Simulation summary

## Ge interstitial in a-Ru37Ta37N26, initially placed in the largest voids and relaxed, averaged over sites
DFT (r2SCAN) results
remark: a learned potential made the glass
Bader charge of Ge at the transition state of the easiest hop: -0.26 e
Bader volume of Ge at the transition state of the easiest hop: 16.5 Å^3
on-site magnetic moment of germanium at the saddle point of the lowest-activation-energy hop: 0 μ_B
closest-atom distance from Ge at the transition state of the lowest-barrier diffusion hop: 2.26 Å